r2SCAN+rVV10 run on InTe2 (space group P-3m1) finished: density = 6.81 g/cm³, energy above competing phases = 118 meV/atom, cohesive energy = 2.79 eV/atom, states at Fermi level = 0.54 per eV per atom
r2SCAN+rVV10 run on LiAgTe6 (space group P1) finished: formation energy = -0.17 eV per atom